HfGeSiS6 [P2, No. 3] by HSE06@PBE -> theoretical smallest direct gap 2.517 eV